First-principles data

With RPBE//rev-vdW-DF2, we obtain for SiF4* on mixed Ru/Si-terminated RuSi(110) (CsCl structure) (remark: the same calculation in rev-vdW-DF2 missed its lab check) an Ead (negative = bound) of 0.10 eV and a formation energy taking HF(g), SiH4(g) and H2(g) as reference states of -4.53 eV.